Formula; Symmetry; Method; Result
Ba2ErNpS6; P21/c; r2SCAN+rVV10; "mean Bader basin volume (Ba) 27.1 Å³; mean Bader basin volume (Er) 14.5 Å³; mean Bader basin volume (Np) 17.7 Å³; mean Bader basin volume (S) 30.3 Å³"
Zr₃PdAl₃Si₂; P6̄2m; DFT-r2SCAN; "interband ε2 (3 eV) 19; interband ε2 (5 eV) 11"